{"compound": "MnO₆PtSb", "space_group": "#15", "system": "at 300 K", "method": "r²SCAN+U", "median v_g of heat-carrying phonons along the κ_max direction [km s⁻¹]": 2.3, "median lifetime of heat-carrying phonons along the direction of highest thermal conductivity [ps]": 15}
{"compound": "Cu₂HfSeTe₂", "space_group": "#12", "system": "at 300 K", "method": "r2SCAN", "median group velocity of heat-carrying phonons along the direction of lowest thermal conductivity [km s⁻¹]": 1.2, "median phonon scattering time for heat-carrying modes in the direction of poorest heat conduction [ps]": 43}
{"compound": "AsAuCa", "space_group": "#194", "system": "at 300 K", "method": "r2SCAN", "median group velocity of heat-carrying phonons along the direction of lowest thermal conductivity [km s⁻¹]": 1.1, "median phonon scattering time for heat-carrying modes in the direction of poorest heat conduction [ps]": 7.3}
{"compound": "CoCsScSe₃", "space_group": "#63", "system": "at 300 K", "method": "r²SCAN+rVV10", "median v_g of heat-carrying phonons along the κ_max direction [km s⁻¹]": 1.4, "median lifetime of heat-carrying phonons along the direction of highest thermal conductivity [ps]": 7.9}
{"compound": "ordered W₀.₅Mo₀.₅Se₂", "space_group": "#164", "system": "at 600 K", "method": "r²SCAN+rVV10", "median group velocity of heat-carrying phonons along the direction of lowest thermal conductivity [km s⁻¹]": 1.5, "median phonon scattering time for heat-carrying modes in the direction of poorest heat conduction [ps]": 84}
{"compound": "BaFMgP", "space_group": "#129", "system": "at 300 K", "method": "r2SCAN", "median v_g of heat-carrying phonons along the κ_max direction [km s⁻¹]": 1.7, "median lifetime of heat-carrying phonons along the direction of highest thermal conductivity [ps]": 7.8}
{"compound": "PSbSr₂Zn", "space_group": "#11", "system": "at 600 K", "method": "r²SCAN+rVV10", "median group velocity of heat-carrying phonons along the direction of lowest thermal conductivity [km s⁻¹]": 1.3, "median phonon scattering time for heat-carrying modes in the direction of poorest heat conduction [ps]": 6.0}
{"compound": "orpiment (arsenic(III) sulfide)", "system": "at 300 K", "method": "r²SCAN+rVV10", "median group velocity of heat-carrying phonons along the direction of lowest thermal conductivity [km s⁻¹]": 1.2, "median phonon scattering time for heat-carrying modes in the direction of poorest heat conduction [ps]": 17}
{"compound": "ordered AuSe₀.₅S₀.₅", "space_group": "#8", "system": "at 300 K", "method": "r²SCAN+rVV10", "median v_g of heat-carrying phonons along the κ_max direction [km s⁻¹]": 1.5, "median lifetime of heat-carrying phonons along the direction of highest thermal conductivity [ps]": 28}
{"compound": "Ag₂AsPS₄", "space_group": "#1", "system": "at 300 K", "method": "r²SCAN+rVV10", "median group velocity of heat-carrying phonons along the direction of lowest thermal conductivity [km s⁻¹]": 1.0, "median phonon scattering time for heat-carrying modes in the direction of poorest heat conduction [ps]": 15}
{"compound": "O₄Pr₄Se₃", "space_group": "#38", "system": "at 600 K", "method": "r2SCAN", "median group velocity of heat-carrying phonons along the direction of lowest thermal conductivity [km s⁻¹]": 1.8, "median phonon scattering time for heat-carrying modes in the direction of poorest heat conduction [ps]": 12}
{"compound": "AlC₃Nb₄", "space_group": "#194", "system": "at 600 K", "method": "r2SCAN", "median group velocity of heat-carrying phonons along the direction of lowest thermal conductivity [km s⁻¹]": 1.6, "median phonon scattering time for heat-carrying modes in the direction of poorest heat conduction [ps]": 12}
{"compound": "CdCsSe₃Tb", "space_group": "#63", "system": "at 600 K", "method": "r²SCAN+rVV10", "median v_g of heat-carrying phonons along the κ_max direction [km s⁻¹]": 1.2, "median lifetime of heat-carrying phonons along the direction of highest thermal conductivity [ps]": 3.7}
{"compound": "CrSe₄Te₂W₂", "space_group": "#7", "system": "at 300 K", "method": "r²SCAN+rVV10", "median group velocity of heat-carrying phonons along the direction of lowest thermal conductivity [km s⁻¹]": 1.1, "median phonon scattering time for heat-carrying modes in the direction of poorest heat conduction [ps]": 100}
{"compound": "FeMgO₄Si olivine", "system": "at 600 K", "method": "r²SCAN+U", "median v_g of heat-carrying phonons along the κ_max direction [km s⁻¹]": 3.0, "median lifetime of heat-carrying phonons along the direction of highest thermal conductivity [ps]": 2.0}